Computed values

dichromium carbide (Cr₂C) [#140] / PBEsol / electronic density of states near the Fermi level (within about 0.2 eV): 0.873 states/eV per atom
CrRh [#51], +3.6% shear strain between [010] and [001] / OFR2 / electronic density of states near the Fermi level (within about 0.2 eV): 1.028 states/eV per atom / average Fermi velocity: 3.429 10⁵ m/s / E(ε) − E(0): 5.830 meV atom⁻¹ / shear stress component: 4.116 GPa
BaPt₂Sb₂ [#139] / SG4 / electronic density of states near the Fermi level (within about 0.2 eV): 0.444 states/eV per atom
VZnGa₂ [#119] / HSE06 / electronic density of states near the Fermi level (within about 0.2 eV): 0.295 states/eV per atom / average Fermi velocity: 6.785 10⁵ m/s
Sr2InBi5 [I4/mmm], on the lattice of Ca2InBi5 / PBEsol / electronic density of states near the Fermi level (within about 0.2 eV): 0.537 states/eV per atom
NpNi₂Si₂ [#139] / PBEsol (remark: not the ground state) / electronic density of states near the Fermi level (within about 0.2 eV): 1.935 states/eV per atom / spin polarisation near the Fermi level: 56.02 % / maximum site-projected spin moment: 3.172 μB
Ba₂Ag₃Se₂S₂ [#139] / vdW-DF-cx / electronic density of states near the Fermi level (within about 0.2 eV): 0.225 states/eV per atom
Al₃Mo₂Cu [#123] / HISS / electronic density of states near the Fermi level (within about 0.2 eV): 0.338 states/eV per atom / VRH shear modulus G: 64.85 GPa / Young's modulus (Voigt–Reuss–Hill average): 169.6 GPa / C11: 232.5 GPa / C12: 117.8 GPa / C13: 85.05 GPa
W2RuCo3 [R-3m], on the lattice of Nb2RuCo3 / PBEsol / electronic density of states near the Fermi level (within about 0.2 eV): 1.536 states/eV per atom / spin polarisation near the Fermi level: -17.96 % / maximum site-projected spin moment: 0.740 μB
Ga₂B₂N₃Sb [#160] / MS-PBEl / electronic density of states near the Fermi level (within about 0.2 eV): 0.107 states/eV per atom
In₂AlAs₂Sb [#164], -1% biaxial strain in the (0001) plane / PBEsol / electronic density of states near the Fermi level (within about 0.2 eV): 0.457 states/eV per atom / E(ε) − E(0): 1.305 meV atom⁻¹ / mean in-plane stress (negative in compression): -0.875 GPa
YIrAl₆ [#123] / LDA / electronic density of states near the Fermi level (within about 0.2 eV): 0.349 states/eV per atom
Ni₃Cu₅ [#99], +1% uniaxial strain along [110] / r2SCAN / electronic density of states near the Fermi level (within about 0.2 eV): 0.842 states/eV per atom / E(ε) − E(0): 0.631 meV atom⁻¹ / σ (uniaxial, tension positive): 1.763 GPa
MnFe₃Co [#107], on the lattice of MnFe3Pt / r2SCAN / electronic density of states near the Fermi level (within about 0.2 eV): 0.804 states/eV per atom / spin polarisation near the Fermi level: -67.58 % / maximum site-projected spin moment: 3.638 μB
VPtSe2Te2 [P3m1] / r2SCAN+D3(BJ) / electronic density of states near the Fermi level (within about 0.2 eV): 0.498 states/eV per atom / spin polarisation near the Fermi level: 60.92 % / maximum site-projected spin moment: 1.838 μB
NbTe₃ [#63] / BEEF-vdW / electronic density of states near the Fermi level (within about 0.2 eV): 0.480 states/eV per atom